{"compound": "cubic Rb3Bi", "space_group": "Fm-3m", "system": "(110) surface, 15.8 Å film", "method": "PBEsol", "surface energy [J/m²]": 0.22}
{"compound": "tetragonal BaLaMn2S5", "space_group": "P4/mmm", "system": "iodine on the sulfur site (I_S) (site 2 of 2), 1 in 20", "method": "r2SCAN", "remark": "not the ground state", "spin polarisation near the Fermi level [%]": 99.07, "net spin moment of the cell [μB]": 37, "largest spin moment on one atom [μB]": 4.194}